Crystal & Symmetry & Functional & Result \\
\hline
TaGd$_{3}$O$_{7}$ & Pnma, orthorhombic & r2SCAN meta-GGA & Gd spin moment magnitude (with SOC) 6.83 Bohr magnetons \\
BiAgF$_{5}$ & C2/c, monoclinic & r2SCAN meta-GGA & Ag spin moment magnitude (with SOC) 0.44 Bohr magnetons \\
BaCuTe2O7 & Ama2 & r2SCAN meta-GGA & Cu spin moment magnitude (with SOC) 0.67 Bohr magnetons \\
TlCdFeF6 & P-31c & r2SCAN+U & Fe spin moment magnitude (with SOC) 4.09 Bohr magnetons \\
Ba3NiTa2O9 & P-3m1 & r2SCAN+U & Ni spin moment magnitude (with SOC) 1.74 Bohr magnetons \\
MoPt2-type Pt$_{2}$V & Immm, orthorhombic & r2SCAN meta-GGA & V spin moment magnitude (with SOC) 1.10 Bohr magnetons \\
rhombohedral FeBiO$_{3}$ & R3c, rhombohedral & r2SCAN+U & Fe spin moment magnitude (with SOC) 3.89 Bohr magnetons \\
Au2TiIn & Fm-3m & r2SCAN meta-GGA & Ti spin moment magnitude (with SOC) 0.53 Bohr magnetons \\
BiFeIn2O6 & R3 & r2SCAN+U & Fe spin moment magnitude (with SOC) 4.00 Bohr magnetons \\
Au$_{2}$V & Immm, orthorhombic & r2SCAN meta-GGA & V spin moment magnitude (with SOC) 2.18 Bohr magnetons \\
RhU₂C₂ & I4/mmm, No. 139 & r2SCAN meta-GGA & U spin moment magnitude (with SOC) 1.01 Bohr magnetons; Rh spin moment magnitude (with SOC) 0.19 Bohr magnetons; total spin moment (SOC included) 2.41 μB per formula unit \\